First-principles data

formula; space group; system; theory; ionisation energy [eV]
AgMnInTe3; Cm; (010) surface; r2SCAN meta-GGA; 5.38